Relaxed structures from a DFT study of these cases:
- MoO2Cl2 adsorbed on a full inhibitor layer of (dimethylamino)trimethylsilane (bound by SiMe3(NMe2) + H* → SiC3H9* + C2H7N; 2.8 per nm²) on hydroxylated wurtzite ZnO(0001), with 5.6 bridging OH per nm²
- the reaction MoO2Cl2 → MoO2Cl* + Cl* at a full inhibitor layer of (dimethylamino)trimethylsilane (bound by SiMe3(NMe2) + H* → SiC3H9* + C2H7N; 2.8 per nm²) on hydroxylated wurtzite ZnO(0001), with 5.6 bridging OH per nm²
- the reaction O-[C3H9Si]* + MoO2Cl2 → O-MoOCl2(O[C3H9Si])* at a full inhibitor layer of (dimethylamino)trimethylsilane (bound by SiMe3(NMe2) + H* → SiC3H9* + C2H7N; 2.8 per nm²) on hydroxylated wurtzite ZnO(0001), with 5.6 bridging OH per nm²
- MoO2Cl2 adsorbed on a full inhibitor layer of (dimethylamino)trimethylsilane (bound by SiMe3(NMe2) + H* → SiC3H9* + C2H7N; 2.8 per nm²), less one molecule per cell, on hydroxylated wurtzite ZnO(0001), with 5.6 bridging OH per nm²
- the reaction MoO2Cl2 → MoO2Cl* + Cl* at a full inhibitor layer of (dimethylamino)trimethylsilane (bound by SiMe3(NMe2) + H* → SiC3H9* + C2H7N; 2.8 per nm²), less one molecule per cell, on hydroxylated wurtzite ZnO(0001), with 5.6 bridging OH per nm²
- the reaction O-[C3H9Si]* + MoO2Cl2 → O-MoOCl2(O[C3H9Si])* at a full inhibitor layer of (dimethylamino)trimethylsilane (bound by SiMe3(NMe2) + H* → SiC3H9* + C2H7N; 2.8 per nm²), less one molecule per cell, on hydroxylated wurtzite ZnO(0001), with 5.6 bridging OH per nm²

They can include metastable forms and reference structures, such as a clean host or a free molecule. Learned potentials proposed many of the starting structures, and made any amorphous part.

A slab (C9H40O72Si3Zn64), relaxed in r2SCAN+rVV10 with the first 72 atoms held:
188
Lattice="12.9027 0 0 -6.4513 11.174 0 0 0 27.5" pbc="T T F"
H -0.041 1.796 6
H 6.411 1.796 6
H -1.653 4.59 6
H 4.798 4.59 6
H -3.266 7.383 6
H 3.185 7.383 6
H -4.879 10.177 6
H 1.572 10.177 6
O -0.044 1.796 6.964
O 3.194 1.811 6.997
O 6.407 1.796 6.964
O 9.645 1.811 6.997
O -1.657 4.589 6.964
O 1.581 4.605 6.997
O 4.794 4.589 6.964
O 8.033 4.605 6.997
O -3.27 7.383 6.964
O -0.032 7.398 6.997
O 3.182 7.383 6.964
O 6.42 7.398 6.997
O -4.883 10.176 6.964
O -1.644 10.192 6.997
O 1.569 10.176 6.964
O 4.807 10.192 6.997
Zn 4.696 0.817 7.592
Zn 11.148 0.817 7.592
Zn 1.662 0.919 7.625
Zn 8.113 0.919 7.625
Zn 3.084 3.61 7.592
Zn 9.535 3.61 7.592
Zn 0.049 3.712 7.625
Zn 6.5 3.712 7.625
Zn 1.471 6.404 7.592
Zn 7.922 6.404 7.592
Zn -1.564 6.506 7.625
Zn 4.887 6.506 7.625
Zn -0.142 9.197 7.592
Zn 6.309 9.197 7.592
Zn -3.177 9.299 7.625
Zn 3.275 9.299 7.625
O 1.54 0.836 9.559
O 7.991 0.836 9.559
O 4.808 0.884 9.586
O 11.26 0.884 9.586
O -0.073 3.629 9.559
O 6.379 3.629 9.559
O 3.196 3.677 9.586
O 9.647 3.677 9.586
O -1.686 6.423 9.559
O 4.766 6.423 9.559
O 1.583 6.471 9.586
O 8.034 6.471 9.586
O -3.298 9.216 9.559
O 3.153 9.216 9.559
O -0.03 9.264 9.586
O 6.421 9.264 9.586
Zn 3.163 1.796 10.166
Zn 9.615 1.796 10.166
Zn 1.551 4.59 10.166
Zn 8.002 4.59 10.166
Zn -0.062 7.383 10.166
Zn 6.389 7.383 10.166
Zn -1.675 10.177 10.166
Zn 4.776 10.177 10.166
Zn -0.034 1.787 10.272
Zn 6.417 1.787 10.272
Zn -1.647 4.58 10.272
Zn 4.804 4.58 10.272
Zn -3.26 7.374 10.272
Zn 3.191 7.374 10.272
Zn -4.873 10.168 10.272
Zn 1.578 10.168 10.272
O 3.12 1.758 12.125
O 9.577 1.767 12.126
O 1.497 4.549 12.131
O 7.95 4.553 12.132
O -0.104 7.347 12.124
O 6.347 7.351 12.123
O -1.718 10.141 12.127
O 4.726 10.139 12.132
O -0.021 1.809 12.234
O 6.43 1.817 12.231
O -1.63 4.6 12.232
O 4.819 4.602 12.232
O -3.246 7.394 12.228
O 3.202 7.398 12.233
O -4.857 10.185 12.228
O 1.599 10.19 12.229
Zn 11.221 0.85 12.679
Zn 4.772 0.851 12.672
Zn 3.155 3.644 12.666
Zn 9.606 3.652 12.677
Zn 1.543 6.435 12.675
Zn 7.995 6.44 12.678
Zn -0.065 9.232 12.667
Zn 6.383 9.234 12.677
Zn 8.014 0.863 12.945
Zn 4.79 6.45 12.949
Zn 1.56 0.854 12.953
Zn -0.06 3.648 12.973
Zn 6.394 3.654 12.972
Zn -1.666 6.446 12.955
Zn -3.278 9.236 12.959
Zn 3.17 9.238 12.97
O 4.761 0.834 14.599
O 11.203 0.83 14.609
O 3.137 3.622 14.592
O 9.587 3.644 14.604
O 1.527 6.409 14.603
O 7.973 6.426 14.603
O -0.068 9.215 14.591
O 6.364 9.221 14.601
O 8.032 0.885 14.939
O 4.805 6.469 14.948
O 1.576 0.865 14.953
O -0.059 3.649 15.006
O 6.393 3.662 15.005
O -1.646 6.461 14.951
O -3.254 9.249 14.964
O 3.172 9.244 14.999
Zn 3.239 1.818 15.291
Zn 9.69 1.835 15.291
Zn 1.621 4.602 15.305
Zn 8.07 4.626 15.317
Zn 0.014 7.412 15.295
Zn 6.463 7.418 15.315
Zn -1.587 10.197 15.292
Zn 4.85 10.198 15.315
Zn 3.023 7.284 15.547
Zn -0.199 1.691 15.557
Zn 6.254 1.702 15.551
Zn -1.827 4.511 15.582
Zn 4.621 4.506 15.555
Zn -3.426 7.294 15.569
Zn -5.033 10.081 15.577
Zn 1.411 10.098 15.563
O 3.013 5.388 16.658
O 9.45 5.422 16.678
O 7.816 8.199 16.694
O -0.199 10.987 16.658
O 6.221 10.987 16.689
O 4.504 2.544 16.784
O 10.949 2.564 16.787
O 1.286 8.138 16.778
H 2.933 5.24 17.604
H 9.353 5.323 17.629
H 7.719 8.145 17.648
H -0.282 10.841 17.604
H 6.132 10.89 17.64
H 2.297 0.573 17.828
H 8.753 0.6 17.826
H 0.584 5.298 17.844
H -2.636 10.846 17.792
H 3.813 10.864 17.889
H -0.914 6.224 17.958
C 3.269 0.457 18.325
Si 4.191 2.099 18.323
Si 10.636 2.142 18.333
Si 1.032 7.721 18.335
C 9.706 0.503 18.363
C 0.082 6.095 18.4
H 2.136 3.478 18.644
H 8.599 3.549 18.642
H 3.403 7.012 18.73
H 6.552 1.416 18.831
H -0.997 9.119 18.765
H 0.078 1.413 18.882
C 3.065 3.321 19.2
C 9.525 3.382 19.2
H 3.073 0.096 19.339
C 5.773 2.001 19.326
C -0.685 2.05 19.335
H 3.552 4.29 19.35
H 10.033 4.342 19.337
C 2.661 7.614 19.259
C -0.027 8.976 19.25
H 0.474 9.946 19.328
H 9.466 0.193 19.385
H -0.252 3.052 19.42
H -0.06 5.743 19.426
H 3.08 8.618 19.372
H 6.176 3.006 19.481
H 2.784 2.948 20.19
H 9.243 3.021 20.193
H 5.602 1.563 20.314
H 2.537 7.194 20.261
H -0.225 8.637 20.272
H -0.868 1.688 20.35

A slab (C9Cl2H40MoO74Si3Zn64), relaxed in r2SCAN+rVV10 with the first 72 atoms held:
193
Lattice="12.9027 0 0 -6.4513 11.174 0 0 0 30" pbc="T T F"
H -0.041 1.796 6
H 6.411 1.796 6
H -1.653 4.59 6
H 4.798 4.59 6
H -3.266 7.383 6
H 3.185 7.383 6
H -4.879 10.177 6
H 1.572 10.177 6
O -0.044 1.796 6.964
O 3.194 1.811 6.997
O 6.407 1.796 6.964
O 9.645 1.811 6.997
O -1.657 4.589 6.964
O 1.581 4.605 6.997
O 4.794 4.589 6.964
O 8.033 4.605 6.997
O -3.27 7.383 6.964
O -0.032 7.398 6.997
O 3.182 7.383 6.964
O 6.42 7.398 6.997
O -4.883 10.176 6.964
O -1.644 10.192 6.997
O 1.569 10.176 6.964
O 4.807 10.192 6.997
Zn 4.696 0.817 7.592
Zn 11.148 0.817 7.592
Zn 1.662 0.919 7.625
Zn 8.113 0.919 7.625
Zn 3.084 3.61 7.592
Zn 9.535 3.61 7.592
Zn 0.049 3.712 7.625
Zn 6.5 3.712 7.625
Zn 1.471 6.404 7.592
Zn 7.922 6.404 7.592
Zn -1.564 6.506 7.625
Zn 4.887 6.506 7.625
Zn -0.142 9.197 7.592
Zn 6.309 9.197 7.592
Zn -3.177 9.299 7.625
Zn 3.275 9.299 7.625
O 1.54 0.836 9.559
O 7.991 0.836 9.559
O 4.808 0.884 9.586
O 11.26 0.884 9.586
O -0.073 3.629 9.559
O 6.379 3.629 9.559
O 3.196 3.677 9.586
O 9.647 3.677 9.586
O -1.686 6.423 9.559
O 4.766 6.423 9.559
O 1.583 6.471 9.586
O 8.034 6.471 9.586
O -3.298 9.216 9.559
O 3.153 9.216 9.559
O -0.03 9.264 9.586
O 6.421 9.264 9.586
Zn 3.163 1.796 10.166
Zn 9.615 1.796 10.166
Zn 1.551 4.59 10.166
Zn 8.002 4.59 10.166
Zn -0.062 7.383 10.166
Zn 6.389 7.383 10.166
Zn -1.675 10.177 10.166
Zn 4.776 10.177 10.166
Zn -0.034 1.787 10.272
Zn 6.417 1.787 10.272
Zn -1.647 4.58 10.272
Zn 4.804 4.58 10.272
Zn -3.26 7.374 10.272
Zn 3.191 7.374 10.272
Zn -4.873 10.168 10.272
Zn 1.578 10.168 10.272
O 3.116 1.756 12.124
O 9.564 1.813 12.147
O 1.514 4.561 12.118
O 7.947 4.592 12.145
O -0.107 7.348 12.123
O 6.364 7.37 12.143
O 4.755 10.145 12.146
O -1.687 10.151 12.115
O -0.017 1.778 12.222
O 6.43 1.782 12.21
O 4.794 4.606 12.195
O -3.218 7.368 12.24
O 3.183 7.425 12.213
O 1.606 10.202 12.23
O -1.64 4.563 12.256
O -4.87 10.169 12.251
Zn 4.766 0.857 12.693
Zn 11.202 0.86 12.686
Zn 3.158 3.642 12.694
Zn 1.548 6.443 12.682
Zn 8 6.468 12.728
Zn -0.044 9.232 12.685
Zn 9.569 3.678 12.758
Zn 6.371 9.229 12.783
Zn -0.015 3.619 12.917
Zn 6.359 3.632 12.881
Zn -1.625 6.416 12.946
Zn 4.763 6.45 12.895
Zn -3.242 9.241 12.877
Zn 1.569 0.858 12.957
Zn 8.014 0.866 12.97
Zn 3.181 9.255 12.975
O 4.722 0.831 14.613
O 11.155 0.89 14.608
O 3.146 3.628 14.603
O 1.498 6.422 14.599
O -0.074 9.194 14.604
O 9.479 3.8 14.736
O 8.054 6.534 14.691
O 6.315 3.596 14.832
O 4.73 6.471 14.841
O 6.386 9.198 14.754
O 0.043 3.577 14.918
O -3.181 9.246 14.881
O 1.577 0.848 14.974
O 8.031 0.907 14.962
O -1.588 6.348 14.998
O 3.194 9.276 14.973
Zn 3.246 1.854 15.346
Zn 9.658 1.911 15.321
Zn 1.651 4.621 15.316
Zn 7.829 4.68 15.266
Zn 6.381 7.339 15.348
Zn -1.549 10.222 15.331
Zn -1.672 4.402 15.429
Zn -3.234 7.368 15.419
Zn 0.044 7.422 15.379
Zn -4.881 10.104 15.423
Zn 4.825 10.252 15.395
Zn 3.019 7.306 15.531
Zn -0.205 1.659 15.587
Zn 6.225 1.72 15.562
Zn 4.641 4.529 15.636
Zn 1.418 10.1 15.594
O 2.973 5.444 16.636
O 11.003 2.773 16.711
O -0.215 11.003 16.664
O 4.57 2.655 16.752
O 1.347 8.242 16.754
O 5.932 11.143 16.839
Cl 6.616 5.648 17.23
O -5.13 9.21 17.229
O -3.496 7.205 17.395
H 8.915 6.378 17.523
H 7.043 9.833 17.451
H 2.931 5.349 17.591
H -0.307 10.855 17.611
H 11.984 0.181 17.688
H 8.826 1.099 17.92
H 3.739 0.011 17.951
H 2.308 1.046 18.034
H 0.724 5.622 18.1
Si 10.712 2.671 18.336
H 3.837 7.189 18.321
Si 4.362 2.378 18.365
H 8.807 4.264 18.376
Si 1.436 8 18.385
C 3.29 0.855 18.485
H 10.193 0.199 18.58
C 9.652 1.148 18.642
H -0.612 6.67 18.602
H 6.655 1.436 18.733
H -2.559 5.089 18.701
H 3.708 8.895 18.735
C 0.45 6.45 18.762
H 2.454 3.912 18.9
C 9.77 4.177 18.89
C 3.243 7.914 18.886
Mo -4.237 8.401 18.882
H 0.041 1.707 18.977
H 0.007 3.47 19.112
H 1.177 10.354 19.147
C 6.021 2.189 19.204
H 6.556 3.143 19.167
H 4.028 4.707 19.207
H -0.396 9.501 19.186
C -0.578 2.56 19.27
C 3.476 3.764 19.261
O -2.74 9.022 19.365
C 0.68 9.404 19.358
H 3.106 0.519 19.507
H 9.197 1.188 19.636
H 0.555 6.105 19.794
O 8.292 7.052 19.829
H 3.361 7.675 19.946
H 9.549 4.161 19.96
Cl 7.153 9.858 19.958
H 5.907 1.914 20.256
H -0.754 2.473 20.345
H 3.394 3.505 20.321
H 0.801 9.217 20.43

A slab (C9Cl2H40MoO74Si3Zn64), relaxed in r2SCAN+rVV10 with the first 72 atoms held:
193
Lattice="12.9027 0 0 -6.4513 11.174 0 0 0 30" pbc="T T F"
H -0.041 1.796 6
H 6.411 1.796 6
H -1.653 4.59 6
H 4.798 4.59 6
H -3.266 7.383 6
H 3.185 7.383 6
H -4.879 10.177 6
H 1.572 10.177 6
O -0.044 1.796 6.964
O 3.194 1.811 6.997
O 6.407 1.796 6.964
O 9.645 1.811 6.997
O -1.657 4.589 6.964
O 1.581 4.605 6.997
O 4.794 4.589 6.964
O 8.033 4.605 6.997
O -3.27 7.383 6.964
O -0.032 7.398 6.997
O 3.182 7.383 6.964
O 6.42 7.398 6.997
O -4.883 10.176 6.964
O -1.644 10.192 6.997
O 1.569 10.176 6.964
O 4.807 10.192 6.997
Zn 4.696 0.817 7.592
Zn 11.148 0.817 7.592
Zn 1.662 0.919 7.625
Zn 8.113 0.919 7.625
Zn 3.084 3.61 7.592
Zn 9.535 3.61 7.592
Zn 0.049 3.712 7.625
Zn 6.5 3.712 7.625
Zn 1.471 6.404 7.592
Zn 7.922 6.404 7.592
Zn -1.564 6.506 7.625
Zn 4.887 6.506 7.625
Zn -0.142 9.197 7.592
Zn 6.309 9.197 7.592
Zn -3.177 9.299 7.625
Zn 3.275 9.299 7.625
O 1.54 0.836 9.559
O 7.991 0.836 9.559
O 4.808 0.884 9.586
O 11.26 0.884 9.586
O -0.073 3.629 9.559
O 6.379 3.629 9.559
O 3.196 3.677 9.586
O 9.647 3.677 9.586
O -1.686 6.423 9.559
O 4.766 6.423 9.559
O 1.583 6.471 9.586
O 8.034 6.471 9.586
O -3.298 9.216 9.559
O 3.153 9.216 9.559
O -0.03 9.264 9.586
O 6.421 9.264 9.586
Zn 3.163 1.796 10.166
Zn 9.615 1.796 10.166
Zn 1.551 4.59 10.166
Zn 8.002 4.59 10.166
Zn -0.062 7.383 10.166
Zn 6.389 7.383 10.166
Zn -1.675 10.177 10.166
Zn 4.776 10.177 10.166
Zn -0.034 1.787 10.272
Zn 6.417 1.787 10.272
Zn -1.647 4.58 10.272
Zn 4.804 4.58 10.272
Zn -3.26 7.374 10.272
Zn 3.191 7.374 10.272
Zn -4.873 10.168 10.272
Zn 1.578 10.168 10.272
O 9.589 1.777 12.121
O 1.503 4.557 12.138
O 7.979 4.558 12.12
O 6.361 7.337 12.118
O -0.115 7.368 12.115
O 4.73 10.126 12.134
O -1.728 10.175 12.135
O -0.047 1.833 12.223
O 3.115 1.779 12.173
O 6.451 1.777 12.231
O -1.632 4.609 12.233
O 4.823 4.589 12.244
O -3.255 7.411 12.227
O 3.202 7.389 12.223
O -4.87 10.168 12.221
O 1.61 10.156 12.219
Zn 11.216 0.837 12.684
Zn 4.786 0.863 12.708
Zn 3.145 3.685 12.704
Zn 9.617 3.653 12.717
Zn 8.005 6.436 12.709
Zn 1.527 6.454 12.678
Zn -0.076 9.245 12.678
Zn 6.376 9.21 12.702
Zn 1.495 0.829 12.887
Zn 8.061 0.822 12.917
Zn 6.441 3.635 12.911
Zn -1.67 6.461 12.947
Zn 4.795 6.469 12.927
Zn -0.063 3.669 12.987
Zn -3.276 9.245 12.971
Zn 3.176 9.218 12.99
O 11.214 0.799 14.605
O 9.587 3.627 14.641
O 7.982 6.396 14.627
O 1.48 6.463 14.588
O 6.363 9.165 14.62
O -0.115 9.288 14.592
O 4.764 0.964 14.683
O 3.159 3.679 14.691
O 1.49 0.848 14.902
O 8.139 0.779 14.901
O 6.444 3.591 14.908
O -1.655 6.499 14.925
O 4.796 6.465 14.926
Zn 3.106 1.81 14.99
O -0.045 3.673 15.001
O 3.189 9.194 15.007
O -3.255 9.309 14.963
Zn 9.727 1.823 15.325
Zn 4.782 4.563 15.335
Zn -0.019 7.472 15.305
Zn 4.853 10.167 15.324
Zn -1.613 10.266 15.349
Zn 8.086 4.621 15.423
Zn 1.585 4.68 15.398
Zn 6.485 7.375 15.389
Zn 6.468 1.644 15.464
Zn -0.241 1.708 15.584
Zn -1.81 4.537 15.588
Zn -3.416 7.304 15.581
Zn 3.001 7.268 15.585
Zn 1.415 10.039 15.614
Zn -5.056 10.061 15.604
O 9.56 5.43 16.685
O 7.893 8.214 16.698
O 6.22 10.947 16.686
O -0.245 11.063 16.651
O 11.023 2.533 16.781
O 2.626 5.647 16.787
O 1.188 8.271 16.78
O 4.491 3.45 17.285
H 3.228 5.18 17.374
O 7.143 2.56 17.477
H 9.423 5.336 17.631
H 7.792 8.043 17.639
H 6.125 10.819 17.634
H -0.335 11.106 17.608
H 2.579 0.824 17.657
Cl 6.469 5.516 17.724
H 8.793 0.731 18.013
H 0.499 5.464 18.041
H -0.997 6.423 18.006
H 3.817 10.929 17.967
H -2.902 10.573 18.073
Si 10.779 2.174 18.364
Mo 5.818 3.177 18.365
Si 0.985 7.884 18.361
C 2.883 0.166 18.478
C 9.775 0.589 18.479
C -0.025 6.305 18.501
H 0.238 1.369 18.719
H -0.996 9.34 18.807
H -4.468 10.837 18.843
H 8.905 3.762 18.85
H 3.267 6.993 18.857
O 5.185 1.628 19.176
C -0.475 2.014 19.237
H 3.155 8.73 19.166
H -0.02 3.006 19.304
C 9.876 3.528 19.287
H -2.422 4.44 19.314
C 2.623 7.778 19.256
C -0.014 9.193 19.267
H 0.499 10.158 19.315
H 9.601 0.285 19.515
H 2.541 3.282 19.459
H -0.226 6.051 19.547
Si 3.723 1.131 19.841
H -0.593 1.642 20.259
C 2.776 2.655 20.324
H 9.697 3.229 20.324
H 2.478 7.59 20.323
H -0.182 8.867 20.298
Cl 6.185 4.052 20.497
H 1.832 2.387 20.799
H 3.356 3.252 21.031
H -1.788 10.368 21.054
C 4.094 0.083 21.323
H -3.283 10.937 21.807
H 4.674 0.651 22.054
